{"formula": "CsLiBr2", "sg": "P4/nmm", "case": "(100) surface, 7.8 Å film", "xc": "DFT (PBE)", "electron affinity [eV]": 1.8}
{"formula": "CdZn2S3(100) surface", "sg": "I-4m2, No. 119", "case": "film thickness 3.9 Å", "xc": "DFT-LDA", "electron affinity [eV]": 3.3}
{"formula": "Ta2O5(010) surface", "sg": "Pmmn, No. 59", "case": "film thickness 19.5 Å", "xc": "DFT (PBEsol)", "electron affinity [eV]": 4.6, "observed": "Ta2O5 (phase not stated): electron affinity = 3.3 eV"}
{"formula": "chalcopyrite ZnGeAs2(110) surface", "case": "film thickness 10.2 Å", "xc": "DFT (PBE)", "electron affinity [eV]": 4.5, "observed": "ZnGeAs2 (chalcopyrite, I-42d): electron affinity = 4.2 eV"}
{"formula": "WO2F2", "sg": "Pmc21, No. 26", "case": "two-dimensional structure, 2 monolayers", "xc": "rev-vdW-DF2", "electron affinity [eV]": 6.9}
{"formula": "MoSSe", "sg": "P3m1", "case": "sheet, 4 layers", "xc": "SCAN", "remark": "doubtful", "electron affinity [eV]": 6.0}
{"formula": "AlBN2", "case": "(11-20) film, about 7 Å thick ({110} on the underlying cubic axes)", "xc": "DFT-LDA", "electron affinity [eV]": 3.2}
{"formula": "Ga2NP", "sg": "P3m1", "case": "(11-20) surface, 5.3 Å film", "xc": "DFT (PBE)", "electron affinity [eV]": 4.4}
{"formula": "ZrO2(100) surface", "sg": "P42/nmc, No. 137", "case": "film thickness 9.0 Å", "xc": "HSE06@PBE", "electron affinity [eV]": 1.4, "observed": "ZrO2 (phase not stated): electron affinity = 2.5 eV"}
{"formula": "SnBiSbTe4", "sg": "R3m, No. 160", "case": "two-dimensional structure, 2 monolayers", "xc": "rev-vdW-DF2", "remark": "doubtful", "electron affinity [eV]": 4.6}
{"formula": "In2GaP2As(100) surface", "sg": "Imm2, No. 44", "case": "film thickness 4.2 Å", "xc": "HSE06@PBE", "electron affinity [eV]": 3.3}
{"formula": "GaVC2", "sg": "P63mc", "case": "(11-20) surface, 8.2 Å film", "xc": "revPBE", "electron affinity [eV]": 3.5}
{"formula": "ordered Ga0.5Al0.5Sb(11-20) surface", "sg": "R3m, No. 160", "case": "film thickness 4.3 Å", "xc": "PBE+D3(BJ)", "electron affinity [eV]": 3.8}
{"formula": "WTeSe", "sg": "C2/m", "case": "sheet, 2 layers", "xc": "PBE+D3(BJ)", "electron affinity [eV]": 3.6}
{"formula": "Al8Te2Se3S3", "sg": "Cm, No. 8", "case": "two-dimensional structure, 2 monolayers", "xc": "rev-vdW-DF2", "remark": "doubtful", "electron affinity [eV]": 4.1}
{"formula": "CsCNO", "sg": "Pnma", "case": "(100) surface, 11.7 Å film", "xc": "DFT (PBEsol)", "electron affinity [eV]": 1.4}